Simulation summary

1. bare α-quartz SiO2(0001), closed by siloxane bridges, etch step (*O)SiF3 + Cl2(g) → *OCl + SiClF3(g) (Cl2 breaking the last Si-O back bond; once the site has reacted with 3 HF), 1.44 nm² cell: HSE06-D3(BJ)//r2SCAN+rVV10 with a ωB97M-V cluster correction (remark: r2SCAN+rVV10 missed its lab check on barriers; a lower path may exist) energy barrier from the adsorbed reactants to the transition state 3.41 eV, ETS (relative to separated reactants) 3.17 eV, reverse barrier height measured from the adsorbed product state 2.02 eV, effective activation energy Ea,eff (largest rise from any state to any subsequent state, desorption included) 3.41 eV